Simulation summary

Li3SmTe3 [#148] was studied in r2SCAN+rVV10, where its NN Li–Te separation equals 2.76 angstrom and its NN Sm–Te separation equals 3.13 angstrom.
Within r²SCAN, Cu3GaY2 [#69] is found to have a NN Cu–Ga separation of 2.42 angstrom, a shortest Cu–Cu bond length of 2.43 angstrom and a NN Y–Cu separation of 3.01 angstrom.
RhScSn2 [#63] was studied in r²SCAN, where its elastic stiffness C11 equals 176 GPa, its elastic stiffness C12 equals 60.0 GPa, its elastic stiffness C13 equals 111 GPa, its elastic stiffness C22 equals 151 GPa, its elastic stiffness C23 equals 85.1 GPa and its elastic stiffness C33 equals 131 GPa.
Within r2SCAN+rVV10, CrMnSe4 [#10] is found to have a magnetization M of 0.88 μ_B/atom.
C13H9BrO [#2] was studied in HSE, where its calculated electronic band gap equals 3.98 eV.
Cs2PbThS4 [P2/m] was studied in r2SCAN+rVV10, where its electron density-of-states effective mass equals 0.87 m0, its effective conduction band density of states (300 K) equals 2e+19 per cm³, its energy separation between the two lowest conduction bands equals 0.67 eV, its hole mass equals 0.71 m0, its valence-band density-of-states effective mass equals 1.1 m0 and its Nv at 300 K equals 2.7e+19 per cm³.
Within r2SCAN+U+rVV10 shifted to the HSE06 gap, GeMnO2 [#4] is found to have a calculated onset energy in excess of the band gap Eg of 0.37 eV, an energy at which direct absorption first reaches 10 per micrometre of 2.76 eV, a direct-transition absorption coefficient α(589 nm) of 0.00 per μm and a theoretical maximum power conversion efficiency of a 0.5 μm thick solar cell from direct absorption of 7.6 %.
Rh6ScZr [#123] was studied in r²SCAN (remark: metallic, and in good metals electrons carry most of the heat), where its Wiedemann–Franz estimate of κe at T = 300 K equals 50 W/(m K), its B/G equals 2.05, its speed of longitudinal sound waves equals 5.86 km s⁻¹, its transverse speed of sound equals 3.18 km s⁻¹, its average sound velocity equals 3.55 km s⁻¹, its θ_Debye equals 429 K and its minimum lattice contribution to the thermal conductivity equals 1.1 W/(m K).
Br4CsHgRb [#11] was studied in HSE, where its calculated electronic band gap equals 3.39 eV.
BaGeSn [#194] was studied in r²SCAN, where its Fermi-level DOS including spin-orbit effects equals 0.10 per eV per atom.
Within r²SCAN, Cr4GaLiSe8 [#216] is found to have a Curie point Tc of 43 K, a mean-field ordering temperature of 251 K, a Curie-Weiss temperature θCW of 251 K and a magnon bandwidth W of 69 meV.
Within r²SCAN, AuPtYZn [#160] is found to have an elastic stiffness C11 of 177 GPa, an elastic stiffness C12 of 103 GPa, an elastic stiffness C13 of 79.0 GPa, an elastic stiffness C33 of 114 GPa, an elastic stiffness C44 of 35.8 GPa and an elastic stiffness C14 of 9.0 GPa.
Within r2SCAN+rVV10, ordered VSe1.5S0.5 [#187] is found to have a μ_S of -0.08 Bohr magnetons.
Au2HfPt5 [#139] was studied in r²SCAN, where its reflectivity (450 nm) equals 61 %, its reflectivity (550 nm) equals 62 %, its reflectivity (633 nm) equals 60 % and its reflectivity (650 nm) equals 59 %.
CeNBr [P4/nmm] was studied in r2SCAN + spin-orbit coupling, where its SOC-induced valence-band spin splitting equals 0.00 meV, its coefficient α of the SOC-induced valence-band spin splitting equals 0.00 eV Å, its conduction-band spin splitting equals 0.00 meV and its coefficient α of the linear-in-k spin splitting in the conduction band equals 0.00 eV Å.
CIn2Ni6 [#123] was studied in r²SCAN, where its elastic shear modulus equals 65.3 GPa, its modulus of elasticity in tension equals 174 GPa, its Poisson's coefficient ν equals 0.34, its D_calc equals 9.18 g/cm³, its bulk modulus (K) equals 176 GPa and its A^U equals 0.27.
Within r²SCAN, Al2Sc2Zn15 [#166] is found to have a colour parameter L* of 83, a redness (a*) of 1, a b* of -5 and a metric chroma C*ab of 5.
Within r²SCAN, Mg2PdPt6 [#136] is found to have a colour parameter L* of 85, a redness (a*) of 0.00, a b* of 2 and a metric chroma C*ab of 2.
C24H38N8O8 [P-1] was studied in r2SCAN+rVV10 shifted to the HSE06 gap, where its energy at which direct absorption first reaches 1 per micrometre equals 3.51 eV, its calculated onset energy in excess of the band gap Eg equals 0.09 eV, its energy at which direct absorption first reaches 10 per micrometre equals 4.95 eV, its direct-transition absorption coefficient α(589 nm) equals 0.00 per μm and its theoretical maximum power conversion efficiency of a 0.5 μm thick solar cell from direct absorption equals 0.6 %.
Within r2SCAN shifted to the HSE06 gap, Li2DyNpO6 [R-3] is found to have a long-wavelength index of refraction of 2.08, a high-frequency dielectric constant ε∞ of 4.33, a real part of the complex refractive index at 589 nm of 2.16, a birefringence in the long-wavelength limit of 0.030, a Δn at 589 nm of 0.041 and a V-number of 17.
Within HSE, BiO6OsPb [#163] is found to have a highest Os on-site moment magnitude within atom-centered spheres of 0.61 Bohr magnetons.
Within HSE, ILaN [#12] is found to have a calculated smallest valence-to-conduction band separation at the same k-point of 1.37 eV, a calculated band gap including spin-orbit coupling of 1.26 eV and a calculated min. direct gap (incl. SOC) of 1.36 eV.
Within r²SCAN, Ti4SiN2 [Cmcm] is found to have a spectral position of the reflectivity minimum of 440 nm and a reflectivity at the bottom of the spectral dip of 41 %.
AlIrNiO6 [#163] was studied in r2SCAN+U, where its ΔHf equals -1.50 eV per atom.